Task: estimate the PBEsol result for CaSrMgMoO6 (F-43m) (remark: without LO-TO splitting).
Answer: top optical phonon 854 cm⁻¹

Q: What does r2SCAN give for Ba$_{2}$Cd$_{3}$Ag (R$\bar{3}$m)?
A: The density is 6.776 g/cm³, the mean distance to the nearest neighbour is 3.299 Å, the lattice constant a is 6.210 Å, the lattice constant c is 15.84 Å and the mean distance from the Cd site to its 6 nearest neighbours is 3.134 Å.